With HSEsol, we obtain for skutterudite LaRu4Sb12 a unit-cell edge length a of 9.202 angstrom. Measurements on LaRu4Sb12 (Im-3) find a = 9.278 Å (filled skutterudite, high-pressure synthesis).